DFT results

| Compound | System | Method | Remark | Result |
|---|---|---|---|---|
| the gas-phase reaction CoCp(C2Me2)(CO) → CoCp(C2Me2) + CO | C2Me2: 2-butyne | ωB97M-V//PBE0-D3(BJ) | this method missed its lab check; unsure, as CCSD(T) disagrees; a ground state's spin is unsure | bond dissociation enthalpy at 298 K 58.4 kJ/mol; Gibbs energy of reaction at 298 K and 1 bar 5 kJ/mol; Gibbs energy of reaction at 500 K and 1 bar -30 kJ/mol; Gibbs energy of reaction at 700 K and 1 bar -65 kJ/mol |
| clean C54-type TiSi₂(001) in comparison with amorphous SiO₂ at a surface OH concentration of 4.1 per nm² | initial uptake of HfCl4 after the inhibitor aniline (100 Pa; a layer with a one-molecule gap in each cell wherever it stays), gas-phase precursor at a pressure of 10 Pa | transition-state theory on r2SCAN+rVV10 (no better than guessing on published processes) | this method missed its lab check on sticking probabilities; first steps on ideal surfaces, not a film's selectivity; one patch of a glass that a learned potential made; the limits are for a further step that takes 1 s or no time; the slab has a lower form; this approach missed its lab check on selectivity; uptake on TiSi2(001) is rough | lower limit of log10 of the uptake rate on TiSi2(001) over that on SiO2 (150 °C) -11.1; lower limit of log10 of the uptake rate on TiSi2(001) over that on SiO2 (250 °C) -12.4; lower limit of log10 of the uptake rate on TiSi2(001) over that on SiO2 (350 °C) -13.2; upper limit of log10 of the uptake rate on TiSi2(001) over that on SiO2 (150 °C) -3.6; upper limit of log10 of the uptake rate on TiSi2(001) over that on SiO2 (250 °C) -3.8; upper limit of log10 of the uptake rate on TiSi2(001) over that on SiO2 (350 °C) -3.8 |
| CH₃OH* → CH₃O* + H* on Al/Rh-terminated RhAl(110) | - | harmonic transition-state theory on rev-vdW-DF2 | this method missed its lab check on barriers | log10 of the forward rate constant in s⁻¹ (200 °C) 9.2; log10 of the forward rate constant in s⁻¹ (300 °C) 9.8; log10 of the forward rate constant in s⁻¹ (400 °C) 10.2; log10 of the backward rate constant in s⁻¹ (300 °C, per site at unit coverages) 3.2; log10 of the reaction probability per collision from the gas (300 °C) -0.6 |
| second transition state in the aqueous cleavage of the Si-N bond of Si(NHSiH3)3-NH2 (a cluster model of silicon nitride) by HO2⁻ (keeping its O-O bond) | 3 further explicit waters, etchant at 1 mol/L, associative path; at this point: H transfer | B3LYP-D4/C-PCM | - | Si-N distance (bond to the leaving group) 1.833 Å; magnitude of the imaginary frequency 779 cm-1 |